crystal	symmetry	case	functional	mean bond length d_Be–As from the defect Be to its 3 nearest As atoms (64-atom host supercell, 1×1×1 k-mesh) [Å]	net integrated spin magnetization [μB]
zinc-blende AlAs	F-43m	Be on Al's site next to Te on As's site, charge 0, C3v symmetry	r2SCAN meta-GGA	2.275	0